Formula & Functional & Remark & Reaction energy (each species adsorbed separately) [eV] \\
\hline
reaction Zr(N(CH3)2)* → Zr* + N(CH3)2* on Si-terminated ZrSi2(021) (axes c < a < b) & optB88-vdW//rev-vdW-DF2 & this method puts whole depositions too far uphill & 0.12 \\